Simulation summary

PBE run on Zr5C2N3 (space group R-3m, No. 166) finished: cell volume per atom = 12.5 A^3/atom
RPBE run on SnSi2CGe2 (space group I-4m2, No. 119) finished: cell volume per atom = 20.4 A^3/atom